DFT (PBEsol) gives Th diffusion along the coincidence interface of Ir(111) with N-terminated wurtzite AlN(000-1) (matched at 4:3 surface cells, rotated by 30°, AlN strained by 1% and 1%) (remark: the same calculation in r2SCAN missed its lab check; an idealized interface; may depend on the cell's width) a thorium interstitial or interstitialcy migration barrier in the [-101] direction of 2.04 eV and a thorium interstitial or interstitialcy migration barrier in the [1-21] direction of 2.04 eV.